Calculated properties

| Crystal | Symmetry | System | Method | Remark | Result | experiment |
|---|---|---|---|---|---|---|
| wurtzite GaN | P63mc | Li on Ga's site next to P on N's site | r2SCAN meta-GGA | Li_Ga–P_N(+2) can rearrange into a lower defect; Li_Ga–P_N can rearrange into a lower defect | metastable double donor level (2+/+) above E_v 0.91 eV | - |
| monoclinic BaMnFeF7 | P2_1/c, #14 | (010) surface plane, terminated by F over F and Mn | r2SCAN+U | - | local magnetic moment of the topmost Mn atoms 4.02 μ_B; local magnetic moment of the topmost Fe atoms 3.99 μ_B | - |
| monoclinic KMo2O2Cl7 | C2/c, #15 | (001) surface plane, terminated by Cl over Cl, from the bulk band edges | r2SCAN+U+rVV10 | - | E_vac − E_VBM 7.69 eV | - |
| cubic Mg6Ga2N | Fm-3m, #225 | (100) surface plane, terminated by Mg4N over Mg2Ga2 | r2SCAN meta-GGA | - | E_vac − E_F 3.41 eV | - |
| Ba2CaPd3O6 | Fmmm | neutral Pd vacancy, site 16n at 0.16 0 0.15, Pd-rich | r2SCAN meta-GGA | - | formation energy 1.71 eV | - |
| antiperovskite La3InO | Pm-3m, #221 | (111) surface plane, terminated by O over La3In | r2SCAN+rVV10 | - | E_vac − E_F 3.51 eV | - |
| orthorhombic scandium(III) selenide | Fddd, #70 | (001) surface plane, terminated by ScSe2 over Sc2Se2, from the bulk band edges | HSE06 hybrid DFT | - | EA 4.10 eV | - |
| tetragonal TiCuGa2 | P4/mmm, #123 | (001) surface plane, terminated by half a layer of Ga over TiCu | r2SCAN meta-GGA | - | mean in-plane tensile surface stress 0.1 N/m | - |
| 4H-silicon carbide | P6_3mc, #186 | B_Si | HSE06 hybrid DFT | - | total magnetic moment in charge state 0 1 μ_B; total magnetic moment in charge state -1 0 μ_B | - |
| Tl4Ta2S11 | P-1 | (110) surface, ending in TlS3 over Tl | r2SCAN+rVV10 | - | mean in-plane tensile surface stress 0.1 N/m | - |
| Cs2Ni(NO3)4 | P-1 | (010) surface, ending in half a plane of O over half a plane of O, half a plane of O, N, half a plane of O and N, from the bulk band edges | r2SCAN+U | - | E_vac − E_VBM 7.35 eV | - |
| orthorhombic Ag2GeTeS2 | Imm2, #44 | (100) surface plane, terminated by Ag2GeTeS2 over Ag2GeTeS2 | r2SCAN+rVV10 | - | change in distance of the outermost Ag atoms from the slab midplane on relaxation -0.79 angstrom; change in distance of the outermost Ge atoms from the slab midplane on relaxation -0.44 angstrom; change in distance of the outermost Te atoms from the slab midplane on relaxation 0.15 angstrom; change in distance of the outermost S atoms from the slab midplane on relaxation 0.27 angstrom | - |
| orthorhombic PdS2 | Pbca | - | r2SCAN+rVV10 | - | ΔH_f -0.34 eV atom⁻¹ | formation enthalpy = -18.7 kcal/mol, or -0.27 eV/atom (298 K) |
| lacunar spinel GaV4Se8 | F-43m, #216 | (110) surface plane, terminated by Se over Se and V | r2SCAN meta-GGA | - | local magnetic moment of the topmost V atoms 0.53 μ_B | - |
| reidite (zirconium silicate) | I4_1/a, #88 | Vac_Zr | HSE06 hybrid DFT | - | transition level (2-/4-) above E_v 1.94 eV; transition level (2-/4-) below E_c 4.04 eV | - |
| stannite-type copper cadmium tin selenide | - | In_Cd | HSE06 hybrid DFT | further charges may be stable | donor level (+/0) above E_v 0.61 eV; donor level (+/0) below E_c 0.00 eV | - |
| monoclinic SrGe2O5 | C2/c, #15 | (110) surface plane, terminated by O over Sr, from the bulk band edges | HSE06 hybrid DFT | - | E_vac − E_VBM 8.59 eV | - |
| monoclinic SrTcBr6 | C2/m, #12 | - | r2SCAN+rVV10 | - | ΔH_f -1.20 eV atom⁻¹ | - |
| hexagonal calcium monophosphide | P-62m, #189 | O_P, 4h site at (1/3, 2/3, 0.2) | DD-RSH-CAM | further charges may be stable | transition level (+/-) above E_v 0.29 eV; transition level (+/-) below E_c 0.88 eV | - |
| rhombohedral KNdS2 | R-3m, #166 | Mg_Nd, growth conditions giving the lowest defect formation energy | r2SCAN+rVV10 with HSE06 band edges | further charges may be stable | formation energy (charge +1, Fermi level at VBM) 0.73 eV; formation energy (charge 0, Fermi level at VBM) 1.41 eV; formation energy (charge -1, Fermi level at VBM) 2.15 eV | - |
| monoclinic barium metaphosphate | P2_1/c, #14 | (001) surface plane, terminated by O over P | r2SCAN meta-GGA | - | change in distance of the outermost O atoms from the slab midplane on relaxation -0.03 angstrom | - |
| 2H-tungsten diselenide | - | O_Se–Vac_Se complex | HSE06 hybrid DFT | - | association energy (O_Se^{×} + Vac_Se^{×} → (O_Se-Vac_Se)^{×}, positive means attraction) 0.24 eV; association energy (O_Se^{×} + Vac_Se′ → (O_Se-Vac_Se)′, positive means attraction) 0.25 eV | - |
| monoclinic ordered La3PSe1.5S0.5 | C2/m, #12 | (11-2) surface plane, terminated by La6P2Se3S over La6P2Se3S | r2SCAN+rVV10 | - | surface energy per unit area 0.80 J m⁻² | - |
| BaSr3O4 | Cmmm | F on O's site, site 4h at 0.26 0 0.5 | r2SCAN with HSE06 band edges | - | donor level (+/0) above E_v 4.16 eV; donor level (+/0) below E_c 0.01 eV | - |
| vacancy-ordered double perovskite Cs2SnCl6 | Fm-3m | (331) surface, ending in 2 Cl over CsCl | r2SCAN+rVV10 | - | change in distance of the outermost Cl atoms from the slab midplane on relaxation -0.03 angstrom | - |
| C12H16CaK2N12O16 | C2/m | Si on N's site, site 8j at 0.1 0.27 0.59, in equilibrium with the phases into which the crystal would decompose | r2SCAN+rVV10 with HSE06 band edges | further charges may be stable | formation energy (E_F = E_g/2) 8.76 eV | - |
| rhombohedral MgTiN2 | R-3m, #166 | Vac_N | r2SCAN with HSE06 band edges | further charges may be stable; By its imaginary polar vibration the perfect crystal would distort at 0 K, and these numbers are for the undistorted form | unpaired electron count at charge +3 0.00; unpaired electron count at charge +2 1 | - |
| trigonal LaInIrO6 | P-31c, #163 | (10-10) surface plane, terminated by In (out of InIrO2) over 2 O, IrO2 (out of InIrO2), 2 O, 2 La, 2 O and InIrO2 | r2SCAN meta-GGA | - | E_SS − E_V (filled surface states) 0.12 eV; depth of empty surface states below the conduction band minimum 0.32 eV; mean in-plane tensile surface stress 0.1 N/m | - |
| orthorhombic trinickel phosphide | Cmcm, #63 | (001) surface plane, terminated by Ni over NiP | r2SCAN meta-GGA | - | E_vac − E_F 4.06 eV | - |
| orthorhombic LiCa2InGe2 | Pnma, #62 | (100) surface plane, terminated by LiCa over CaIn, from the bulk band edges | HSE06 hybrid DFT | - | EA 1.92 eV | - |
| monoclinic CsOH·3H2O | P2_1/c, #14 | (001) surface plane, terminated by H over H | r2SCAN+rVV10 | - | surface energy per unit area 0.31 J m⁻² | - |
| hexagonal SrRu2O6 | P6_3/mcm, #193 | (10-10) surface plane, terminated by half a layer of SrO2 over Ru, from the bulk band edges | r2SCAN meta-GGA | - | E_vac − E_VBM 5.97 eV | - |